Simulation summary

monoclinic HfO2(-111) hydroxylated to 2.3 bridged and 2.3 terminal OH groups/nm², surface O atom (bonded to 2 Hf, and to Zn of the adsorbate; 0.7 Å below the adsorbate-free surface's top heavy atom) beside the adsorbed product of the step O-ZnEt* + H2O → O-Zn(OH)* + C2H6 (earlier: ZnEt2 binds at O-H and loses Et as C2H6), adsorbate coverage of 0.76 per nm² by HSE06 ΔSCF on r2SCAN+rVV10 geometries (remark: its lab check passed, but had no case like this; the product may have lower forms) => O 1s core-level binding energy (CLBE, from the surface's pre-adsorption vacuum level, aligned to one measured peak) 534.68 eV, O 1s core-level shift with respect to the substrate line -0.52 eV
am-Al2O3 with a surface F concentration of 7.2 at./nm², surface O atom (bonded to 2 Al, and to Si of the adsorbate; 1.9 Å below the adsorbate-free surface's top heavy atom) beside reacted SiHCl3 (split into Cl2HSi (on O) and Cl (on Al)), adsorbate coverage of 0.90 per nm² by PBEsol ΔSCF on r2SCAN+rVV10 geometries (remark: its lab check passed, but had no case like this; one small patch, and a learned potential made the glass; the surface is metastable, as it has a lower form; other products may be lower) => O 1s core-level binding energy (CLBE, from the surface's pre-adsorption vacuum level, aligned to one measured peak) 538.62 eV, O 1s core-level shift with respect to the substrate line 0.88 eV
hydroxylated monoclinic ZrO2 (-111) facet with 4.5 μ-OH groups per nm², surface O atom (bonded to H and Zr, and to Hf of the adsorbate; 0.9 Å above the adsorbate-free surface's top heavy atom) beside intact adsorbed Hf(OMe)4, adsorbate coverage of 0.75 per nm² by PBEsol ΔSCF on r2SCAN+rVV10 geometries (remark: its lab check passed, but had no case like this; a bond of the surface opens) => O 1s core-level binding energy (CLBE, from the surface's pre-adsorption vacuum level, aligned to one measured peak) 536.33 eV, O 1s core-level shift with respect to the substrate line 1.50 eV